MgTe (F-43m), temperature: 300 by Boltzmann equation in PET-MAD (on a structure that the potential relaxed and DFT didn't) → cutoff MFP giving half of the total lattice thermal conductivity at 300 K by the BTE with a machine-learned force field 181.5 nm
Be2ZrF8 (I-4, tetragonal), temperature: 300 by Boltzmann equation in PET-OMAD (on a structure that the potential relaxed and DFT didn't) → cutoff MFP giving half of the total lattice thermal conductivity at 300 K by the BTE with a machine-learned force field 36.3 nm
ZrGe2PoO8 (I-4, tetragonal), temperature: 300 by Boltzmann equation in PET-MAD (on a structure that the potential relaxed and DFT didn't) → cutoff MFP giving half of the total lattice thermal conductivity at 300 K by the BTE with a machine-learned force field 22.5 nm
BaSrBe4N4 (P4/m, tetragonal), temperature: 300 by Boltzmann equation in PET-OMAD (on a structure that the potential relaxed and DFT didn't) → cutoff MFP giving half of the total lattice thermal conductivity at 300 K by the BTE with a machine-learned force field 8.7 nm
LuTaN2 (R3m, rhombohedral), temperature: 300 by Boltzmann equation in PET-MAD (on a structure that the potential relaxed and DFT didn't) → cutoff MFP giving half of the total lattice thermal conductivity at 300 K by the BTE with a machine-learned force field 136.0 nm
Na2PdO3 (C2/m, monoclinic), temperature: 300 by Boltzmann equation in PET-MAD (on a structure that the potential relaxed and DFT didn't) → cutoff MFP giving half of the total lattice thermal conductivity at 300 K by the BTE with a machine-learned force field 29.4 nm
dolomite-type BaSn(BO3)2, temperature: 300 by Boltzmann equation in PET-OMat (on a structure that the potential relaxed and DFT didn't) → cutoff MFP giving half of the total lattice thermal conductivity at 300 K by the BTE with a machine-learned force field 20.1 nm
TiO2-II, temperature: 300 by Boltzmann equation in PET-MAD (on a structure that the potential relaxed and DFT didn't) → cutoff MFP giving half of the total lattice thermal conductivity at 300 K by the BTE with a machine-learned force field 12.8 nm